compound, space group, system, theory, remark, highest-frequency Γ mode without LO–TO splitting [cm⁻¹], measured
CdNSbSi, P3m1, [1-100] axis strained uniaxially by +1.5%, DFT (r2SCAN), without LO-TO splitting, 879, -
ordered Hf0.5Ti0.5O2, Pmc2_1, "(100) biaxial strain, ε = -0.75%", DFT (r2SCAN), without LO-TO splitting, 986, -
N2OSi2, Cmc2_1, at 10 GPa, DFT (PBE), without LO-TO splitting, 1058, -
AsGa3P2, P3m1, -, DFT-LDA, without LO-TO splitting, 373, -
KNaSe, F-43m, on the lattice of RbNaSe, DFT (r2SCAN), without LO-TO splitting, 141, -
HfSSe, P3m1, -, PBE+D3(BJ), without LO-TO splitting, 305, -
graphite (C), P63/mmc, +2.25% shear strain between [1-100] and [11-20], GFN1-xTB (tight binding), without LO-TO splitting, 1513, "unstrained C (hexagonal graphite, P63/mmc): highest zone-centre phonon = 1588 cm⁻¹ (298 K, E1u mode, infrared-active, infrared reflectance)"
SrGeCO, P3m1, on the lattice of SrSnCO, MACE-MPA-0 (machine-learned potential), without LO-TO splitting, 435, -
IrPt, R-3m, -, MACE-MPA-0 (machine-learned potential), without LO-TO splitting, 176, -
WN2, P63/mmc, -, DFT (PBEsol), without LO-TO splitting, 1145, -
GeSi3C3Sn, Pm, -, PET-OMat-S (machine-learned potential), without LO-TO splitting, 788, -
In3GaP4, P-43m, "-3.6% uniaxial strain along [110], other dimensions held", PET-OMat-S (machine-learned potential), without LO-TO splitting, 334, -